Computed values

r2SCAN+rVV10 gives substitutional Hf on the Sc site (Hf_{Sc}) (12-fold site) in Sc₄O (Pm3̄m, #221) (1 in every 32 substituted) a substitution energy of -0.01 eV. PET-MAD-S 1.6 (machine-learned potential) gives substitutional Al on the Si site (Al_{Si}) in NiHf₆Si₂ (P6̄2m, #189) (1 in every 6 substituted) a substitution energy of 1.06 eV. MACE-MPA-0 (machine-learned potential) gives substitutional Pd on the Nb site (Pd_{Nb}) in Nb₃S₄ (P6₃/m, #176) (1 in every 12 substituted) a substitution energy of 2.33 eV. rMS-RPBEl predicts that substitutional Cd on the Mg site (Cd_{Mg}) (next to 12 Mg) in AuMg₇ (Fm3̄m, #225) (1 in every 56 substituted) has a substitution energy of -0.62 eV. LDA predicts that substitutional Br on the I site (Br_{I}) (1-fold site) in Tl₂AgI₃ (R3̄, #148) (1 in every 18 substituted) (remark: doubtful: it includes the strain energy of another functional's geometry) has a substitution energy of -0.25 eV. r2SCAN+SOC predicts that substitutional Sb on the Hf site (Sb_{Hf}) in Hf₂Ge (I4/mcm, #140) (1 in every 16 substituted) (remark: doubtful: it includes the strain energy of another functional's geometry) has a substitution energy of 2.11 eV. PBEsol gives Cu substituting for Mg in BaCaMg (I4mm) (1 in 9) a substitution energy of 0.46 eV. rVV10 gives Te substituting for I (next to 1 Ca and 2 Cd) in CaCdI4 (C2/m) (1 in 24) a substitution energy of 2.18 eV. vdW-DF3-opt2 predicts that Re substituting for Ga (site 2 of 2) in monoclinic Ga2S3 (Cc) (1 in 12) has a substitution energy of 3.26 eV. PET-MAD-S 1.6 (machine-learned potential) gives substitutional Al on the Pb site (Al_{Pb}) in PbPd₂La₂ (P4/mbm, #127) (1 in every 6 substituted) a substitution energy of 0.51 eV. HSE06+D3(BJ) predicts that substitutional I on the Te site (I_{Te}) (site 1 of 5) in ZrHf₃Se₃Te₅ (P3m1, #156) (1 in every 20 substituted) has a substitution energy of -0.45 eV. SevenNet-0 (machine-learned potential) gives substitutional B on the C site (B_{C}) in Ge₂Si₅C (Amm2, #38) (1 in every 4 substituted) a substitution energy of -1.20 eV. HSE06 gives substitutional F on the O site (F_{O}) (5-fold site) in Rb₂Sb₂Al₂O₇ (P3̄m1, #164) (1 in every 14 substituted) a substitution energy of 0.02 eV. mBEEF predicts that Si substituting for Sn in CaSnO3 (R-3) (1 in 8) (remark: doubtful: it includes the strain energy of another functional's geometry) has a substitution energy of -2.02 eV. PET-OMat-S (machine-learned potential) predicts that Fe substituting for Pd (site 2 of 4) in Y2Pd9Te (P4/mmm) (1 in 36) has a substitution energy of 1.59 eV. MS1 gives substitutional Nb on the W site (Nb_{W}) (site 3 of 3) in MoW₃S₂Te₆ (Pmm2, #25) (1 in every 6 substituted) (remark: doubtful: it includes the strain energy of another functional's geometry) a substitution energy of -1.01 eV. PBEsol predicts that substitutional Ag on the Cu site (Ag_{Cu}) in CuPd₆Ba₂P (R3̄m, #166) (1 in every 4 substituted) has a substitution energy of 0.66 eV. MACE-MPA-0 (machine-learned potential) predicts that substitutional Si on the S site (Si_{S}) in 2H-WS₂ (1 in every 16 substituted) (remark: doubtful: it includes the strain energy of another functional's geometry) has a substitution energy of 2.86 eV. PBEsol gives substitutional Lu on the Mg site (Lu_{Mg}) (2-fold site) in MgB₇ (C2/m, #12) (1 in every 8 substituted) a substitution energy of -1.25 eV. MACE-MPA-0 (machine-learned potential) gives substitutional Bi on the Ga site (Bi_{Ga}) in GaCoMn₂ (F4̄3m, #216) (1 in every 8 substituted) a substitution energy of 2.37 eV. SevenNet-0 (machine-learned potential) gives substitutional S on the O site (S_{O}) (6-fold site) in tetragonal TiSrO₃ (I4/mcm, #140) (1 in every 24 substituted) a substitution energy of 3.87 eV. HSE06 predicts that substitutional Sr on the Ca site (Sr_{Ca}) in rock-salt CaO (Fm3̄m, #225) (1 in every 27 substituted) has a substitution energy of 0.74 eV. HSE06+D3(BJ) predicts that substitutional Al on the Sn site (Al_{Sn}) in Nb₂ZrSnS₈ (P3m1, #156) (1 in every 4 substituted) (remark: doubtful: it includes the strain energy of another functional's geometry) has a substitution energy of -1.13 eV. AM05 predicts that substitutional Ru on the Ir site (Ru_{Ir}) in Ir₂TaZr (P4/mmm, #123) (1 in every 16 substituted) (remark: doubtful: it includes the strain energy of another functional's geometry) has a substitution energy of 0.62 eV. HSE06 gives Te substituting for Sb in BaMg2SbBi (P3m1) (1 in 9) a substitution energy of -0.13 eV. SevenNet-l3i5 (machine-learned potential) predicts that substitutional N on the O site (N_{O}) (4-fold site) in ThLi₂Rb₂O₄ (C2/m, #12) (1 in every 16 substituted) has a substitution energy of 5.09 eV. r2SCAN gives substitutional Cl on the Se site (Cl_{Se}) (site 3 of 3) in a sheet of In₄Se₃S (1 in every 12 substituted) (remark: doubtful) a substitution energy of 0.62 eV. HSE06 gives Ti substituting for Sc (site 2 of 3) in Sc3InN4 (Pmmn) (1 in 12) (remark: doubtful: a missing or small moment may come from starting with too little spin, or none) a substitution energy of 1.09 eV. r2SCAN gives substitutional Zr on the Li site (Zr_{Li}) in antifluorite Li₂O (1 in every 32 substituted) (remark: doubtful: it includes the strain energy of another functional's geometry) a substitution energy of 6.89 eV. SOGGA gives substitutional vanadium on the Nb site in RhNb₄Ti₄ (I4/mmm, #139) (1 in every 12 substituted) (remark: doubtful: it includes the strain energy of another functional's geometry) a substitution energy of 0.11 eV. r2SCAN predicts that substitutional As on the Bi site (As_{Bi}) in InBiS₃ (Pnma, #62) (1 in every 8 substituted) has a substitution energy of 0.79 eV. r2SCAN+rVV10 predicts that substitutional Al on the In site (Al_{In}) (site 2 of 5) in GaIn₅P₃As₃ (Pm, #6) (1 in every 10 substituted) has a substitution energy of -0.65 eV.